Formula; System; Method; Remark; Passivation energy referenced to molecular F2 (negative = exothermic, EF at mid-gap of Al0.25Ga0.75N) [eV]; ΔE_pass for HF → 1/2 H2 passivation (exothermic < 0), EF at midgap of Al0.25Ga0.75N [eV]
interfacial Al dangling bond backed by three N, with F added, in Si3N4 on the polar faces of Al0.25Ga0.75N; 0.7 Å deep in Al0.25Ga0.75N, measured from interface 1, its cation face (0001) adjoining Si3N4; DFT (r2SCAN); "one site in one model; the site was built around H, so may be tight; a lower structure may be missing; not checked against measurements"; -5.02; -2.20